{"formula": "TiGeO4", "sg": "I-4, no. 82", "case": "+1.5% biaxial strain in the (001) plane", "xc": "HSE06+BSE", "binding energy of the lowest direct exciton [eV]": 2.204, "energy of the lowest bright exciton [eV]": 4.330, "refractive index at 589 nm with excitons": 1.729}
{"formula": "Mn2Au3", "sg": "I4/mmm, no. 139", "xc": "TM", "remark": "doubtful: it includes the strain energy of another functional's geometry", "energy of formation [eV/atom]": -0.06}
{"formula": "K2AuCuSe2", "sg": "C2/m, no. 12", "case": "+0.75% biaxial strain in the (010) plane", "xc": "DFT-HSE06", "theoretical band gap [eV]": 2.35}
{"formula": "CoRuNi2", "sg": "Pmm2, no. 25", "case": "Pmm2 order", "xc": "PBEsol+DMFT", "largest lasting moment of a d shell in the paramagnet [μB]": 0.741, "largest instantaneous moment of a d shell [μB]": 1.617, "mass enhancement of the quasiparticles": 1.879}
{"formula": "HfNbInC", "sg": "P-3m1, no. 164", "xc": "PBEsol+DMFT", "largest lasting moment of a d shell in the paramagnet [μB]": 0.000, "largest instantaneous moment of a d shell [μB]": 1.703, "mass enhancement of the quasiparticles": 1.050}
{"formula": "CaTiGe2O7", "sg": "C2", "case": "+0.5% biaxial strain in the (001) plane", "xc": "DFT-HSE06", "lattice constant a [Å]": 6.899, "lattice constant b [Å]": 8.506, "lattice constant c [Å]": 4.756, "density [g/cm³]": 4.183, "mean distance to the nearest neighbour [Å]": 1.803, "shortest distance from O to its first shell of neighbours [Å]": 1.722}
{"formula": "MoPd3", "sg": "P63/mmc", "xc": "PET-OMat-S (machine-learned potential)", "lowest optical phonon at the zone centre (negative if imaginary) [cm⁻¹]": 83.20}
{"formula": "HfCrN", "sg": "P4/nmm, no. 129", "xc": "r2SCAN+rVV10", "energy of formation [eV/atom]": -1.20}
{"formula": "Ba2NiFe2O6", "sg": "Cmce", "xc": "DFT-r2SCAN", "largest spin moment on one atom [μB]": 3.840}
{"formula": "ZnSiSe", "sg": "P3m1, no. 156", "case": "at 1 GPa", "xc": "rMS-RPBEl", "theoretical band gap [eV]": 0.00}
{"formula": "CaTl2Po4", "sg": "I4/mmm, no. 139", "xc": "DFT-r2SCAN", "density [g/cm³]": 8.266, "mean distance to the nearest neighbour [Å]": 3.318, "lattice constant a [Å]": 8.869, "lattice constant c [Å]": 6.563, "mean distance from the Tl site to its 4 nearest neighbours [Å]": 3.410}
{"formula": "ZnCN2", "sg": "P63/mmc, no. 194", "xc": "DFT-r2SCAN", "density [g/cm³]": 4.116, "mean distance to the nearest neighbour [Å]": 1.465, "lattice constant a [Å]": 3.239, "lattice constant c [Å]": 9.361, "mean distance from the Zn site to its 6 nearest neighbours [Å]": 2.176}